First-principles data

Crystal; Functional; Remark; Formation energy of a Ru vacancy, E_f^vac [eV]; Formation energy E_f of the Ru self-interstitial defect [eV]
Ru self-diffusion along the (11-22)[1-100] symmetric tilt grain boundary in hcp Ru; RPBE; the same calculation in r2SCAN missed its lab check; 2.18; 4.15